Simulation summary

B4 zinc oxide, Pd replacing Zn (Pd$_{Zn}$), charge +1, spin 3/2, about C3v symmetry, nucleus: Zn with 4 O at 1.95 to 2.02 Å, 3.24 Å from the atom with the most spin, mean of 3 alike by PBEsol on HSE06 geometries (remark: the isotropic part lacks core polarization) -> isotropic part of the zinc-67 hyperfine coupling -1.63 MHz, Zn-67 anisotropic HFCC A$_{dip}$ (A∥ = A$_{iso}$ + 2A_dip) 0.32 MHz
wurtzite aluminum nitride (P6$_{3}$mc, No. 186), H-Zn pair (H$_{i}$–Zn$_{Al}$), charge -1, spin 1/2, about Cs symmetry, nucleus: Zn with 4 N at 2.01 to 2.04 Å, part of the defect, 2.37 Å from the atom with the most spin by r2SCAN on HSE06 geometries (remark: this charge is never the stable one; the isotropic part lacks core polarization) -> isotropic part of the zinc-67 hyperfine coupling 3.76 MHz, Zn-67 anisotropic HFCC A$_{dip}$ (A∥ = A$_{iso}$ + 2A_dip) 0.29 MHz
α-Al2O3 (R-3c), C on O's site next to Zn on Al's site, charge +2, spin 1/2, about C1 symmetry, nucleus: Zn with 3 O at 1.85 to 2.13 Å and 1 C at 2.11 Å, part of the defect, 2.11 Å from the atom with the most spin by DD-PBE0 on HSE06 geometries (remark: the isotropic part lacks core polarization) -> isotropic part of the zinc-67 hyperfine coupling 47.5 MHz, Zn-67 anisotropic HFCC A$_{dip}$ (A∥ = A$_{iso}$ + 2A_dip) 4.86 MHz
monoclinic InGaZnO$_{4}$ (IGZO) (P2/m, No. 10), W replacing In (W$_{In}$), Ga and Zn ordered in rows, charge +2, spin 1/2, on the In site with 6 O at a mean 2.19 Å, about Ci symmetry, nucleus: Zn with 4 O at 1.96 to 2.06 Å, 3.58 Å from the atom with the most spin, mean of 2 alike by HSE06 hybrid DFT (remark: sensitive to the k-mesh; the isotropic part lacks core polarization) -> isotropic part of the zinc-67 hyperfine coupling 4.33 MHz, Zn-67 anisotropic HFCC A$_{dip}$ (A∥ = A$_{iso}$ + 2A_dip) 0.28 MHz
anatase (titanium dioxide), Zn replacing Ti (Zn$_{Ti}$), charge -1, spin 1/2, about C2v symmetry, nucleus: Zn with 6 O at 2.01 to 2.21 Å, part of the defect, 2.21 Å from the atom with the most spin by r2SCAN on HSE06 geometries (remark: this charge is never the stable one; the isotropic part lacks core polarization) -> isotropic part of the zinc-67 hyperfine coupling -6.45 MHz, Zn-67 anisotropic HFCC A$_{dip}$ (A∥ = A$_{iso}$ + 2A_dip) -0.76 MHz
bixbyite In2O3 (Ia-3), Si on In's site next to Zn on In's site, charge +1, spin 1/2, on the In site with 6 O at a mean 2.19 Å and the In site with 6 O at a mean 2.19 Å, about C1 symmetry, nucleus: Zn with 5 O at 2.03 to 2.21 Å, part of the defect, 4.54 Å from the atom with the most spin by PBEsol on HSE06 geometries (remark: a lower, rearranged state exists; the isotropic part lacks core polarization) -> isotropic part of the zinc-67 hyperfine coupling -0.70 MHz, Zn-67 anisotropic HFCC A$_{dip}$ (A∥ = A$_{iso}$ + 2A_dip) 0.14 MHz